{"formula": "CaInVF₆", "sg": "P312, trigonal", "case": "neutral F self-interstitial, 27 atoms/cell", "xc": "DFT-r2SCAN", "total spin moment m_s of the cell [μ_B]": 5, "maximum local spin moment [μ_B]": 1.389}
{"formula": "ScZrSe", "sg": "P4/nmm, tetragonal", "xc": "DFT-r2SCAN", "lattice parameter a [Å]": 3.821, "unit-cell edge length c [Å]": 8.966, "density [g/cm³]": 5.459, "mean nearest-neighbor separation [Å]": 2.762, "smallest interatomic separation [Å]": 2.757}
{"formula": "WAs₂", "sg": "C2/m, monoclinic", "xc": "optB86b-vdW", "N(E) within ~0.4 eV of E_F [states/eV per atom]": 0.407}
{"formula": "Be2Cu4Sn2PS7", "sg": "Imm2", "case": "close pair", "xc": "TM", "remark": "doubtful: it includes the strain energy of another functional's geometry", "energy change ΔE on forming the pair from isolated defects [eV]": 0.123}
{"formula": "BiSe₂", "sg": "C2/m, monoclinic", "case": "two-dimensional crystal, 2-layer-thick film", "xc": "r2SCAN+D3(BJ)", "remark": "doubtful", "CBM depth below vacuum [eV]": 3.82}
{"formula": "orthorhombic La₂CuO₄", "case": "Bi replacing Cu, sublattice concentration 1/4", "xc": "DFT-PBEsol", "ΔE_sub [eV]": 1.69}
{"formula": "YAgCu", "sg": "I4mm", "case": "(110) surface, 5.0 Å film", "xc": "DFT-r2SCAN", "mean nearest-neighbor separation [Å]": 2.674, "slab thickness between the outermost nuclei [Å]": 2.857, "smallest interatomic separation [Å]": 2.614}
{"formula": "SrMgNiGa", "sg": "R3m, rhombohedral", "case": "Zr replacing Sr, sublattice concentration 1/8", "xc": "DFT-PBEsol", "ΔE_sub [eV]": 0.54}
{"formula": "Sn₂BiSb₃Te₈", "sg": "R3m, rhombohedral", "case": "Si replacing Sb (site 1 of 3), Si doping level: 8.33%", "xc": "r2SCAN+rVV10", "lattice parameter a [Å]": 4.330, "unit-cell edge length c [Å]": 84.07, "⟨d_NN⟩ (dopant site, 6-fold coordination) [Å]": 2.971, "change in cell volume per atom [%]": -1.296}
{"formula": "Ti₂GaC MAX phase", "sg": "P6₃/mmc, hexagonal", "case": "Ag replacing Ti, sublattice concentration 1/16", "xc": "DFT (LDA)", "remark": "doubtful: it includes the strain energy of another functional's geometry", "ΔE_sub [eV]": 4.12}
{"formula": "Mg₂Ni₃Si", "sg": "R3̄m, rhombohedral", "case": "neutral antisite Si on the Ni sublattice, 24 atoms/cell", "xc": "DFT-r2SCAN", "average displacement of first-nearest-neighbor atoms away from the defect site [Å]": 0.011, "maximum host-atom displacement Δr_max [Å]": 0.131}
{"formula": "(001) Li₂Cu₂TiS₄ surface", "sg": "I4̄2m, tetragonal", "case": "22.5 Å slab", "xc": "r2SCAN+rVV10", "calculated direct band gap [eV]": 2.026}
{"formula": "L12 VPd₃", "case": "Mo replacing vanadium, Mo doping level: 25%", "xc": "PBEsol+DMFT", "maximum PM-phase persistent d-shell moment [μ_B]": 2.038, "maximum instantaneous local moment of a d shell [μ_B]": 2.581}
{"formula": "BaPt₂P₃", "sg": "P2₁/c, monoclinic", "xc": "DFT-HSE06", "remark": "doubtful: it includes the strain energy of another functional's geometry", "formation energy from the elements [eV/atom]": -1.09}
{"formula": "MgY2Al", "sg": "P4/mmm", "xc": "DFT-PBEsol", "N(E) within ~0.4 eV of E_F [states/eV per atom]": 0.734}
{"formula": "Sr5S4Se", "sg": "C2/m", "case": "(100) surface, 6.1 Å film", "xc": "DFT-HSE06", "calculated direct band gap [eV]": 1.358}
{"formula": "ZnAl", "sg": "P4/mmm, tetragonal", "case": "Mg replacing Zn, sublattice concentration 1/16", "xc": "DFT-PBEsol", "N(E) within ~0.4 eV of E_F [states/eV per atom]": 0.328}
{"formula": "Au₂Bi₃", "sg": "P6₃/mmc, hexagonal", "xc": "DFT-HSE06", "N(E) within ~0.4 eV of E_F [states/eV per atom]": 0.337}
{"formula": "ordered Mg₀.₇₅Hg₀.₂₅Se₀.₅Te₀.₅", "sg": "Amm2, orthorhombic", "xc": "DFT-r2SCAN", "calculated E_gap [eV]": 1.32}
{"formula": "Ba2GaAl4Si3", "sg": "P-4m2", "case": "neutral Ba vacancy, 30-atom cell, from the pure elements", "xc": "optB86b-vdW", "remark": "doubtful: it includes the strain energy of another functional's geometry", "E_f [eV]": 2.58}
{"formula": "CaMg₂CdTe₂Se₂", "sg": "I4/mmm, tetragonal", "xc": "PET-MAD-S 1.6 (machine-learned potential)", "C44 [GPa]": 29.47, "maximum zone-centre phonon frequency ω_max of the modelled cell [cm^-1]": 215.6, "Poisson's ratio (Voigt–Reuss–Hill average)": 0.252, "longitudinal wave speed c_L in a polycrystal [km s⁻¹]": 4.354, "transverse sound velocity v_t of the polycrystalline aggregate [km s⁻¹]": 2.509, "Debye temperature Θ_D from the average sound velocity [K]": 281.2}
{"formula": "Ga₂Al₅N₇", "sg": "Imm2, orthorhombic", "case": "As replacing N (site 1 of 4), As doping level: 7.14%", "xc": "DFT-HSE06", "calculated largest eigenvalue gap in the neighborhood of the Fermi level [eV]": 2.365, "calculated occupied-unoccupied gap [eV]": 2.365}
{"formula": "MgC₂", "sg": "C2/m, monoclinic", "xc": "DFT-PBEsol", "harmonic average of the effective mass of holes over crystal directions [m_e]": 1.430}
{"formula": "NaBeP", "sg": "P4/nmm", "case": "(100) surface, 11.2 Å film", "xc": "PET-OMat-S (machine-learned potential)", "surface formation energy [J/m^2]": 0.53}
{"formula": "Ca3Au8Sn3", "sg": "P-1", "case": "neutral Ca vacancy (next to 12 Au and 4 Sn), 28-atom cell, from the pure elements", "xc": "optPBE-vdW", "remark": "doubtful: it includes the strain energy of another functional's geometry", "E_f [eV]": 2.82}
{"formula": "MoReS₃Te", "sg": "Pm, monoclinic", "case": "two-dimensional crystal, 2-layer-thick film", "xc": "DFT-r2SCAN", "remark": "doubtful: the cells may differ in a second way, such as a distortion that only some of them made, so their differences needn't come from the stated change", "N(E) within ~0.2 eV of E_F [states/eV per atom]": 0.550}
{"formula": "ordered Hg₀.₂Zn₀.₁Cd₀.₇S₀.₄Se₀.₆", "sg": "Cm, monoclinic", "xc": "DFT-r2SCAN", "density [g/cm³]": 5.711, "mean nearest-neighbor separation [Å]": 2.557, "lattice parameter a [Å]": 34.69, "b lattice parameter [Å]": 4.241, "unit-cell edge length c [Å]": 7.353, "lattice angle β of the conventional cell [degrees]": 94.03}
{"formula": "HfZrS2Se2", "sg": "Pm", "xc": "r2SCAN+D3(BJ)", "lattice parameter a [Å]": 8.808, "b lattice parameter [Å]": 3.710, "unit-cell edge length c [Å]": 8.813, "density [g/cm³]": 5.683, "mean nearest-neighbor separation [Å]": 2.588, "lattice angle β of the conventional cell [degrees]": 93.59}
{"formula": "TaGaOCl₄", "sg": "C2, monoclinic", "case": "two-dimensional crystal, 3-layer-thick film", "xc": "HISS+SOC", "valence band maximum below the vacuum level [eV]": 7.87}
{"formula": "PrAu₂In", "sg": "Fm3̄m, cubic", "xc": "MS0", "N(E) within ~0.2 eV of E_F [states/eV per atom]": 1.985, "mean Fermi velocity ⟨v_F⟩ [10⁵ m/s]": 1.859, "spin polarisation in the vicinity of the Fermi level [%]": 74.80, "maximum local spin moment [μ_B]": 2.003}
{"formula": "Ni4Al", "sg": "Imma", "case": "(001) surface, 11.9 Å film", "xc": "DFT-PBEsol", "N(E) within ~0.2 eV of E_F [states/eV per atom]": 1.171, "spin polarisation in the vicinity of the Fermi level [%]": -34.01, "maximum local spin moment [μ_B]": 0.293}
{"formula": "HfMn4Al", "sg": "F-43m", "case": "neutral Mn vacancy, 24-atom cell", "xc": "DFT-PBEsol", "average displacement of first-nearest-neighbor atoms away from the defect site [Å]": -0.051, "maximum host-atom displacement Δr_max [Å]": 0.069}